First-principles data

HSE06+D3 predicts that AlSe2 (P-1) (on the lattice of AlS2) has a computed Eg of 1.59 eV.